Calculated properties

MgAlSc8Cd2Zn4 in P2/m was studied in r2SCAN, where its average of the 8 shortest interatomic distances from the Al site equals 2.927 Å.